DFT results

Calculations on cubic H6 Ru1 Sr2 (space group No. 225) ((001)-plane biaxial strain: +2%) with DFT-LDA yield a strain energy of 3.304 meV atom⁻¹ and an average of the two in-plane principal stresses (tension taken as positive) of 2.396 GPa.